RuAl (space group Pm-3m), Sc impurity, element-rich limits at μi = μi(pure element) or where a vacancy formation energy reaches zero, other compounds neglected
functional: optB86b-vdW on r2SCAN geometries
remark: the same calculation in r2SCAN missed its lab check; this route is in doubt
equilibrium activation energy of diffusion by Ru vacancies, from its most stable site (Ru-rich): 5.00 eV
equilibrium activation energy of diffusion by Al vacancies, from its most stable site (Ru-rich): 5.43 eV
equilibrium activation energy of diffusion by Ru vacancies, from its most stable site (Al-rich): 2.45 eV
equilibrium activation energy of diffusion by Al vacancies, from its most stable site (Al-rich): 7.91 eV